{"compound": "TeS", "space_group": "P3121", "method": "r2SCAN+D4", "average volume per atom [A^3/atom]": 29.3}
{"compound": "barium strontium molybdenum selenide BaSr2MoSe6", "space_group": "I41/acd, #142", "method": "r2SCAN", "average volume per atom [A^3/atom]": 31.4}
{"compound": "manganese platinum arsenide Mn5PtAs2", "space_group": "P-4m2, #115", "method": "r2SCAN+rVV10", "average volume per atom [A^3/atom]": 15.3}
{"compound": "zirconium vanadium chromium arsenide Zr2VCrAs2", "space_group": "Pmc21, #26", "method": "r2SCAN", "average volume per atom [A^3/atom]": 16.8}
{"compound": "indium titanium tungsten nitride InTiWN2", "space_group": "Amm2, #38", "method": "r2SCAN", "average volume per atom [A^3/atom]": 13.9}
{"compound": "tantalum molybdenum sulfide Ta3MoS8", "space_group": "Cm, #8", "method": "r2SCAN+rVV10", "average volume per atom [A^3/atom]": 19.1}
{"compound": "cobalt nickel silicide CoNi3Si8", "space_group": "Pm-3m, #221", "method": "r2SCAN", "average volume per atom [A^3/atom]": 12.8}
{"compound": "NbCuSiSb", "space_group": "Cmcm", "method": "r2SCAN+rVV10", "average volume per atom [A^3/atom]": 17.9}